DFT results

At the transition-state theory on ωB97M(2)//PBE0-D3(BJ) level, the gas-phase reaction SiH3(NsBu2) → SiH2 + HNsBu2 (remark: not checked against measurements) shows a log10 of the high-pressure-limit rate constant in s⁻¹ at 200 °C of -17.6, a log10 of the high-pressure-limit rate constant in s⁻¹ at 300 °C of -12.2 and a log10 of the high-pressure-limit rate constant in s⁻¹ at 400 °C of -8.4.
According to r2SCAN on HSE06 geometries, a vacancy of Mg in MgO [Fm-3m] (charge -1, spin 1/2, about C4v symmetry, nucleus: Mg with 6 O at 2.01 to 2.22 Å, 2.22 Å from the atom with the most spin) (remark: HSE06, which gave the structure, may spread the hole too far; the isotropic part lacks core polarization) has an isotropic hyperfine constant a(²⁵Mg) of 4.09 MHz and a magnesium-25 anisotropic HFCC b defined by A∥ = a_iso + 2b of -0.64 MHz.
At the ωB97M-V//ωB97X-D3(BJ) level, the gas-phase dissociative ionization e⁻ + TiOF2 → TiF2⁺ + O + 2 e⁻ (remark: not checked against measurements; unsure, as CCSD(T) disagrees) shows a thermodynamic threshold (T = 0 K) of 14.35 eV.
According to LAK on r2SCAN geometries, a Ga atom (bonded to 4 O; 2.83 Å from the defect) at interstitial H (charge +1; as a hydroxyl; nearest metals Ga at 2.4 Å, Zn at 2.6 Å, Zn at 2.8 Å, Ga at 2.8 Å and In at 3.0 Å) in amorphous 1:1:2 indium-gallium-zinc oxide (remark: such values missed their lab check; a learned potential made the glass; the sign means little, as η is near 1) has a ⁷¹Ga quadrupolar coupling constant C_Q of 13.0 MHz.
According to G₀W₀@r2SCAN + r2SCAN+rVV10 relaxation energies, interstitial H in 2H-MoSe2 [P63/mmc] (remark: not converged with the cell's size; not checked against measurements) has a (+1/0) defect level above the top of the valence band of 1.01 eV.
At the RPBE//rev-vdW-DF2 level, Si-covered Pt(111) surface (atomic Si adlayer) (1.29 nm² cell) shows an E_f per adsorbate at 0.8 nm⁻² (average, referenced to SiH4(g) and H2(g)) of -1.42 eV, an E_f per adsorbate at 2.3 nm⁻² (average, referenced to SiH4(g) and H2(g)) of -1.37 eV, an E_f per adsorbate at 4.7 nm⁻² (average, referenced to SiH4(g) and H2(g)) of -1.27 eV, an E_f per adsorbate at 5.4 nm⁻² (average, referenced to SiH4(g) and H2(g)) of -1.18 eV, an E_f per adsorbate at 9.3 nm⁻² (average, referenced to SiH4(g) and H2(g)) of -0.80 eV and an E_f per adsorbate at 15.5 nm⁻² (average, referenced to SiH4(g) and H2(g)) of -0.48 eV.
According to r2SCAN+rVV10, the reaction Si-CH3 + H2 → Si-H + CH4 of one molecule with one Si-CH3 bond in hydrogenated amorphous silicon carbide (SiC:H) with 42% H (modelled as Si40C44H60) (at one 1.88 Å bond picked as typical, with the attacked Si bonded to 4 C, and the leaving C to 3 H and 1 Si at angles of 106°, 108° and 120° to the bond, before the molecule comes) (remark: the glass is a bond-switching model) has a Bader charge on the attacked Si atom of 2.78 e and a Bader charge on the leaving C atom of -0.73 e.
According to HSE06 ΔSCF on r2SCAN+rVV10 geometries, a Cl atom (bonded to Si of the surface; one of 2 alike) of reacted WOCl4 (split into Cl2OW (on Si) and 2 × Cl (on Si)) on bare Si(100), with buckled dimers (p(2×2)) (coverage 0.85 per nm²) (remark: not checked against measurements; other products may be lower) has a Cl 2p3/2 XPS chemical shift referenced to the Cl atom bonded to W in the free WOCl4 molecule of -2.09 eV.
At the ωB97M-V/SMD//B3LYP-D4 level, the aqueous cleavage of the Al-O bond of [Al(OH)3-OSi(OH)3]⁻ (a cluster model of a silicate of Al) by HF with H3O⁺ (3 further explicit waters, etchant at 1 mol/L, its parts already together, a path on which the metal first binds the new group) (remark: this method missed its lab check; includes the metal's uptake of water; the metal may hold too few waters; forms with a further bridge, which can be much lower, were left out) shows a complexation free energy at 25 °C (reactant complex minus separated reactants) of -45.1 kJ mol⁻¹, a relative Gibbs energy of TS1 (Al-F formation, 25 °C, separated reactants taken as zero) of -12.7 kJ mol⁻¹, a Gibbs free energy of the first intermediate (bond intact, new non-water ligand on the metal) relative to the separated reactants at 25 °C of -78.6 kJ mol⁻¹, a Gibbs free energy of the second intermediate (bond intact, new non-water ligand on the metal) relative to the separated reactants at 25 °C of -51.4 kJ mol⁻¹, a ΔG(TS3, Al–O cleavage) vs. separated reactants at 25 °C of -38.1 kJ mol⁻¹ and a G(product complex) − G(separated reactants) at 25 °C of -61.3 kJ mol⁻¹.
According to rev-vdW-DF2 on r2SCAN+rVV10 geometries, an amorphous La2O3 network (over 5 cells of 105 atoms) (remark: a learned potential made the glass) has a computed median energy gap at the Gamma point, counting tail states of 3.25 eV.
At the ωB97X-D3(BJ) level, the complex formed between MoCl5 and HOSiH2OSiH2OH in the gas phase before they react to yield Mo(OSiH2OSiH2OH)Cl4 and HCl (doublet; path: proton relay through the neighboring OH; second reactant: a molecular model of a pair of neighbouring silanols; surface modeled: silica) shows a ΔS(298 K, 1 bar) relative to separated reactants of -187.8 J/(mol K), a Hirshfeld fragment charge (first reactant) of -0.14 e and a N_α − N_β on the first reactant fragment of 1.00.
At the r2SCAN+rVV10 level, the reaction Si-H + H2O → Si-OH + H2 of one molecule with one Si-H bond in Si52N56H16 supercell representing Si-rich amorphous SiN:H with 13 at% H (at one 1.49 Å bond picked for a low transition state, with the attacked Si bonded to 1 H, 2 N and 1 Si, and the leaving H to 1 Si) (remark: this method missed its lab check on reaction energies; the glass is a bond-switching model) shows a ΔG_rxn (25 °C, gas-phase byproduct, each gas at 1 bar) of -1.23 eV, a ΔG_rxn (400 °C, gas-phase byproduct, each gas at 1 bar) of -1.12 eV and a ΔG_rxn (900 °C, gas-phase byproduct, each gas at 1 bar) of -1.02 eV.